Crystal & Case & Functional & Remark & Result \\
\hline
bulk AlSb (F-43m) in which 1.56% of the aluminum sites are occupied by beryllium (impurity density 2.7×10²⁰ cm⁻³) & periodic impurity array (q = 0), undoped r2SCAN+rVV10 latt. params., w/o SOC & LAK on r²SCAN geometries & the same calculation in HSE06 missed its lab check & calculated ΔE$_{g}$ on doping (host-like band edges) -0.018 eV \\
hafnon (HfSiO$_{4}$) & titanium–phosphorus defect pair (Ti$_{\mathrm{Hf}}$–P$_{\mathrm{Si}}$), charge -3, spin 1, about C1 symmetry, nucleus: Ti with 7 O at 2.10 to 2.44 Å, part of the defect and with the most spin & HSE06 & not checked against measurements & quadrupole coupling constant eQV_zz/h for titanium-47 46.6 MHz; asymmetry parameter η 0.80 \\